Formula	Symmetry	System	Functional	Remark	Result
otherwise H-covered Si(001)-2×1	-	reaction SiF4(g) → SiF3* + F* (dissociative adsorption) at the two atoms of one dimer (bare Si and bare Si), 2.36 nm² cell	HSE06-D3(BJ)//r²SCAN+rVV10	r2SCAN+rVV10 missed its lab check on barriers	activation barrier (from the adsorbed state) 0.33 eV; transition-state energy (relative to the separated reactants) 0.03 eV; reverse barrier 2.07 eV; overall barrier (largest rise from any state to a later one) 0.33 eV
metal-insulator-metal stack (amorphous SiO2, TiN(001) electrodes, O excess of 1.7 atoms/nm²)	-	Ti atom (bonded to 4 N at 2.08 to 2.12 Å; 2.1 Å from the defect's centre; 2.1 Å into the electrode from the electrode's outer plane) at an N vacancy (4.2 Å into the electrode from the electrode's outer plane) in a stack	LAK ΔSCF on r²SCAN geometries	atoms' shifts narrowly missed their lab check; one small model of the interface	core-level Ti 2p binding-energy shift (relative to the same atom without the defect) -0.42 eV
Al-doped Σ13 (510)[001] symmetric tilt grain boundary in bcc Mo	-	one solute atom per 0.76 nm²	RPBE	the same calculation in r2SCAN missed its lab check	segregation energy from a substitutional site in bulk Mo (negative if bound) (most stable site) -0.27 eV
transition state 2 of the aqueous-phase ScF2(H2O)-OSc(OH)2(H2O) + HF reaction (Sc–O scission, cluster model of Sc2O3)	-	3 further explicit waters, etchant at 1 mol/L, a path on which the metal first binds the new group; at this point: Sc-O breaks	ωB97M-V/SMD//B3LYP-D4	-	Sc-O Wiberg bond order (bond to the leaving group) 0.07; intrinsic atomic orbital charge on the central Sc 1.51 e; intrinsic atomic orbital charge on the leaving O -0.87 e
wurtzite-structure Al0.83Sc0.17N with 12.5% of its cation sites occupied by La	-	stress-free, one quasi-random Al34Sc8La6N48 cell, uniform polarization reversal through the layered hexagonal structure	r²SCAN+rVV10	not checked against measurements	switching barrier 197.2 meV per formula unit; energy of the reversed state relative to the start, with the dopants left in place 3.4 meV per formula unit; spontaneous polarization (half the charge switched along c) 112.5 μC/cm²
amorphous In-Ga-Zn oxide (In:Ga:Zn = 3:1:2)	-	In atom (neighbours O at 2.03, 2.04, 2.08, 2.24 and 2.30 Å; nearest metal Zn at 3.01 Å; 5.35 Å from the defect) at an O vacancy (charge +1; the missing O was bonded to 1 In, 1 Ga and 2 Zn; nearest metals Ga at 1.9 Å, Zn at 2.0 Å, Zn at 2.4 Å, In at 2.6 Å and In at 3.4 Å)	r²SCAN	not checked against measurements; a learned potential made the glass; this method's Ga and In couplings were 30 to 70% too small in two measured radicals; the isotropic part lacks core polarization; this form is never the stable one in HSE06	isotropic ¹¹⁵In hyperfine coupling 63.2 MHz; principal ¹¹⁵In hyperfine value (smallest in size) 61.5 MHz; principal ¹¹⁵In hyperfine value (middle in size) 61.7 MHz; principal ¹¹⁵In hyperfine value (largest in size) 66.5 MHz
surface reaction H2O(ads) + O(ads) → 2 OH(ads) on Ni(111)	-	-	harmonic transition-state theory on rev-vdW-DF2	this method missed its lab check on barriers; a lower minimum lies just before the saddle	log10 of the forward rate constant in s⁻¹ (200 °C, per site at unit coverages) 8.7; log10 of the forward rate constant in s⁻¹ (300 °C, per site at unit coverages) 9.2; log10 of the forward rate constant in s⁻¹ (400 °C, per site at unit coverages) 9.6
Ni2Si	Pnma	H migration by the interstitial mechanism, no tunneling, in the fastest direction, along [010], under 1 bar of H2, as if the solution stayed dilute and no compound formed	r²SCAN + harmonic transition-state theory	not checked against measurements; reaching this path from the most stable site may cost more	log10 of the permeability in atoms/(m s) (100 °C) 0.0; log10 of the permeability in atoms/(m s) (400 °C) 8.7; log10 of the permeability in atoms/(m s) (800 °C) 12.7
amorphous In-Ga-Zn oxide (In:Ga:Zn = 10:1:1)	-	O atom (bonded to 4 In; 3.80 Å from the defect) at interstitial H (charge +1; as a hydroxyl; nearest metals Zn at 2.2 Å, In at 2.5 Å, In at 2.6 Å, In at 2.7 Å and In at 2.9 Å)	r²SCAN	not checked against measurements; a learned potential made the glass; without the cell's charged background, about 0.2 eV higher per unit of positive charge; with the core hole its sign may differ	initial-state O 1s binding-energy shift (relative to its element's mean in the defect-free film) 0.62 eV; initial-state O 1s binding-energy shift (relative to the same atom without the defect) -0.08 eV
gaseous WO(NMe2)	-	name: (dimethylamido)oxotungsten	ωB97M-V//ωB97X-D3(BJ)	a ground state's spin is unsure	W 6s share of the extra electron's orbital in the relaxed anion 63 %; W 5d share of the extra electron's orbital in the relaxed anion 25 %; share of the extra electron's orbital in the relaxed anion that lies outside the free atoms' occupied shells 6 %; root-mean-square radius of the extra electron's orbital in the relaxed anion 2.1 Å
a-SiO2 with a surface OH coverage of 4.1 per nm²	-	methoxo(methyl)bis(methylcyclopentadienyl)hafnium adsorbed, 1.45 nm² cell, gas at 10 Pa	transition-state theory on rev-vdW-DF2//r²SCAN+rVV10	not checked against measurements; one patch of a glass that a learned potential made; the reference surface relaxed to a lower form; the slab has a lower form	log10 of the equilibrium fractional coverage by the intact molecule, ignoring reactions (250 °C) -2.8
wurtzite AlN co-doped with Hf on 8.33% of cation sites and C on 8.33% of anion sites	-	stress-free, one quasi-random Al44Hf4C4N44 cell	HSE	the same calculation in r2SCAN+rVV10 missed its lab check	optical permittivity perpendicular to c 4.57; optical permittivity along c 4.88
BN	F-43m	O_N, charge +1, no free-carrier scattering, 1e20 defects/cm³	r²SCAN + T-matrix and Boltzmann transport	this method missed its lab check on dopants that give free carriers; the defect's scattering is probably a little low	lattice thermal conductivity at 300 K (with only the defect's force-constant change) 649 W/(m K)
formation of the CFBr2⁺/Br⁻ ion pair in electron collisions with free CFBr3 molecules	-	-	r²SCAN-D4//ωB97X-D3(BJ)	not checked against measurements	thermochemical threshold energy at 0 K 7.08 eV
adsorbed Ru2 cluster on Si0.5Ge0.5(100)-(2×1) with the dangling bond of each surface dimer atom saturated by one H	-	lowest form found, including any reaction with the surface	HSE06+D3(BJ)//r²SCAN+rVV10	the same calculation in r2SCAN+rVV10 missed its lab check; an atom lies within the surface; it reacts with the surface, and a lower structure may well be missing	binding energy per atom against isolated adatoms (positive if bound) 0.29 eV; binding energy per atom against free atoms (positive if bound) 4.07 eV
a-Al2O3 between two Mo(110) contacts (6.2 extra O/nm²)	-	O atom (bonded to 1 Al at 1.87 Å and 3 Mo at 2.06 to 2.29 Å; 2.9 Å from the defect's centre; 1.4 Å outside the electrode's outer plane) at interstitial H (1.1 Å outside the electrode's outer plane) in a stack	r²SCAN	one small model of the interface; the stack has a lower, rebuilt form	Bader charge of O (ground state) -1.34 e
gas-phase reaction Ru(C2H5)Cp(CO) + Si(OH)2(OSiH3)2 → RuH(OSi(OH)(OSiH3)2)(C2H5)Cp(CO)	-	second reactant: a molecular model of a geminal silanol; surface modeled: silica	transition-state theory with Eckart tunneling on r²SCAN-D4//ωB97X-D3(BJ)	not checked against measurements	log10 of the rate constant in cm³ molecule⁻¹ s⁻¹ (100 °C, high-pressure limit) -23.2; log10 of the rate constant in cm³ molecule⁻¹ s⁻¹ (200 °C, high-pressure limit) -22.0; log10 of the rate constant in cm³ molecule⁻¹ s⁻¹ (300 °C, high-pressure limit) -21.1; log10 of the rate constant in cm³ molecule⁻¹ s⁻¹ (400 °C, high-pressure limit) -20.5
isolated neutral Ne–Ga atom pair	-	lowest electronic state found, relative to the separate atoms	scalar-relativistic ωB97M-V	not checked against measurements	interaction energy (2.8 Å apart) 0.032 eV
Br adsorbed on clean RuAl(110), coverage 16.0 nm⁻²	-	1.00 nm² cell	r²SCAN+rVV10	a rebuilt layer, which a real surface needn't reach; r2SCAN+rVV10's magnetism here may be an artefact	mean Bader charge before the modification (surface Ru bonded to 2 Br of the added atoms) -1.83 e; mean Bader charge after the modification (surface Ru bonded to 2 Br of the added atoms) -1.24 e; mean length of the intact back bonds to Al before the modification (surface Ru bonded to 2 Br of the added atoms) 2.577 Å; mean length of the intact back bonds to Al after the modification (surface Ru bonded to 2 Br of the added atoms) 2.586 Å
O-vacancy defect near the interface of an amorphous HfO2 film on amorphous InGaZn4O7	-	2.9 Å into the amorphous InGaZn4O7 from interface 2, at a site bonded to 1 Ga + 3 Zn	HSE	one site in one model; a lower structure may be missing; this method missed its lab check	effective correlation energy U (charge +1) -0.45 eV
isolated neutral H–Ar atom pair	-	lowest electronic state found, relative to the separate atoms	scalar-relativistic Hartree-Fock	not checked against measurements	interaction energy (0.6 Å apart) 40.54 eV; interaction energy (0.7 Å apart) 24.21 eV; interaction energy (0.8 Å apart) 15.16 eV; interaction energy (0.9 Å apart) 10.15 eV; interaction energy (1 Å apart) 7.374 eV; interaction energy (1.1 Å apart) 5.689 eV
gas-phase reaction Sc(N(CH3)2)3 → ScH(N(CH3)2)2 + CH3NCH2	-	-	PBE0-D3(BJ)	not checked against measurements	reaction enthalpy at 298 K 202.9 kJ/mol; reaction entropy at 298 K and 1 bar 174 J/(mol K)
gaseous WBr2⁻	-	sextet, anion of: tungsten dibromide	ωB97M-V//ωB97X-D3(BJ)	a ground state's spin is unsure	electronic energy of the quartet relative to the sextet 0.10 eV
4H-SiC	-	Ge_C, on the 2b site with 4 Si neighbours at a mean 1.88 Å, with the pure elements as reservoirs	HSE	not checked against measurements	formation energy with Fermi level in mid gap 4.60 eV; most stable charge with Fermi level in mid gap 0.00 e; formation energy with Fermi level at valence band top (charge +2) 4.18 eV; formation energy with Fermi level at valence band top (charge +1) 4.20 eV; formation energy with Fermi level at valence band top (charge 0) 4.60 eV